hafnium tetrakis(dimethylamide) on bare NiO(100), molecularly adsorbed at 0.73 per nm² by r2SCAN+rVV10 (remark: no Hubbard U) -> shortest bond from adsorbate Hf to surface Ni 2.79 Å, shortest bond from adsorbate N to surface Ni 2.08 Å, shortest bond from adsorbate Hf to surface O 2.18 Å, largest Δd(Hf-N) on adsorption 0.144 Å, largest Δd(C-N) on adsorption 0.020 Å, largest Δd(C-H) on adsorption -0.014 Å